Within r2SCAN, an Ir interstitial (Irᵢ) in RhSi (#62) (remark: not checked against measurements; it pushes an atom of Rh off its site) is found to have a solution energy (against bulk Ir) of 2.88 eV.
Within optB86b-vdW on r²SCAN geometries, Li replacing Ni (LiNi) in Ni₃Si (#221) (remark: not checked against measurements) is found to have a solution energy (against bulk Li and bulk Ni) of 0.28 eV.
Mg on Mo's site in MoP (P-6m2) was studied in PBEsol on r²SCAN geometries (remark: not checked against measurements), where its solution energy (against bulk Mg and bulk Mo) equals 1.77 eV.
Within r2SCAN, a S interstitial (Sᵢ) in Ni₂Si (#62) (S absorbed from S₂ gas into its preferred site, coordinated to 4 Ni and 2 Si) (remark: not checked against measurements; the small cell strains the interstitial, raising its energy) is found to have a solution energy (without zero-point energy) of 3.84 eV and a solution energy (with zero-point energy) of 3.88 eV.